Computed values

| compound | symmetry | system | functional | relative volume change [%] |
|---|---|---|---|---|
| tetragonal Pb2Na2Cl3I3 | P-4m2 | pressure: 0.5 GPa | PBE | -2.841 |